Simulation summary

According to DD-PBE0 on HSE06 geometries, a vacancy of Ge next to a vacancy of Si in zinc-blende SiGe (F-43m) (an ordered alloy, charge +1, spin 1/2, about Cs symmetry, nucleus: Si with 3 Ge at 2.39 to 2.40 Å, with the most spin) (remark: the isotropic part lacks core polarization) has an isotropic ²⁹Si hyperfine coupling a of -224 MHz and an axial ²⁹Si hyperfine coupling b (A∥ = a + 2b) of -38.9 MHz.
At the HSE06 level, the complex formed by a Si vacancy and H in an interstitial position (V_Si–H_i) in 4H-SiC (4H polytype, charge -1, spin 1, on the hexagonal site of Si, about C3v symmetry, nucleus: Si with 4 C at 1.83 to 1.90 Å, 1.83 Å from the atom with the most spin, mean of 3 alike) (remark: the isotropic part lacks core polarization) shows an isotropic ²⁹Si hyperfine coupling a of 12.6 MHz and an axial ²⁹Si hyperfine coupling b (A∥ = a + 2b) of 0.10 MHz.
At the PBEsol on HSE06 geometries level, the complex formed by Fe in an interstitial position and H in an interstitial position (Fe_i–H_i) in Si (charge +1, spin 1, about Cs symmetry, nucleus: Si with 4 Si at 2.34 to 2.36 Å and 1 H at 2.41 Å, 4.63 Å from the atom with the most spin) (remark: the isotropic part lacks core polarization) shows an isotropic ²⁹Si hyperfine coupling a of 6.70 MHz and an axial ²⁹Si hyperfine coupling b (A∥ = a + 2b) of 0.04 MHz.
According to DD-PBE0 on HSE06 geometries, the complex formed by a Ti-for-Si substitution and a N vacancy (Ti_Si–V_N) in β-Si3N4 (No. 176) (charge -3, spin 1, on the N site with 3 Si at a mean 1.74 Å, about Cs symmetry, nucleus: Si with 4 N at 1.66 to 1.76 Å, 3.3 Å from the atom with the most spin) (remark: the ground state is unsure; the isotropic part lacks core polarization) has an isotropic ²⁹Si hyperfine coupling a of -12.7 MHz and an axial ²⁹Si hyperfine coupling b (A∥ = a + 2b) of -0.89 MHz.
At the HSE06 level, a Pt-for-Si substitution (Pt_Si) in low quartz (SiO2) (charge +1, spin 1/2, about C2 symmetry, nucleus: Si with 4 O at 1.60 to 1.62 Å, 5.63 Å from the atom with the most spin, mean of 2 alike) (remark: the ground state is unsure; the isotropic part lacks core polarization) shows an isotropic ²⁹Si hyperfine coupling a of 0.63 MHz and an axial ²⁹Si hyperfine coupling b (A∥ = a + 2b) of -0.15 MHz.
At the PBEsol on HSE06 geometries level, a vacancy of Si next to interstitial H in Si2N2O (Cmc21) (charge -2, spin 1/2, about C1 symmetry, nucleus: Si with 3 N at 1.63 to 1.77 Å and 1 O at 1.67 Å, 4.58 Å from the atom with the most spin) (remark: the isotropic part lacks core polarization) shows an isotropic ²⁹Si hyperfine coupling a of -9.96 MHz and an axial ²⁹Si hyperfine coupling b (A∥ = a + 2b) of -1.38 MHz.
At the DD-PBE0 on HSE06 geometries level, the complex formed by H in an interstitial position and H in an interstitial position (H_i–H_i) in HfSiO4 (No. 141) (charge -1, spin 1/2, about C2 symmetry, nucleus: Si with 2 H at 1.58 Å and 4 O at 1.70 to 1.74 Å, 1.58 Å from the atom with the most spin) (remark: this charge is never the stable one; the isotropic part lacks core polarization) shows an isotropic ²⁹Si hyperfine coupling a of 31.6 MHz and an axial ²⁹Si hyperfine coupling b (A∥ = a + 2b) of -13.5 MHz.
At the r2SCAN on HSE06 geometries level, the complex formed by a Si-for-In substitution and an O self-interstitial (Si_In–O_i) in c-In2O3 (charge +2, spin 1/2, on the In site with 6 O at a mean 2.19 Å, about C1 symmetry, nucleus: Si with 6 O at 1.73 to 1.92 Å, part of the defect, 1.87 Å from the atom with the most spin) (remark: the isotropic part lacks core polarization) shows an isotropic ²⁹Si hyperfine coupling a of 15.8 MHz and an axial ²⁹Si hyperfine coupling b (A∥ = a + 2b) of -0.21 MHz.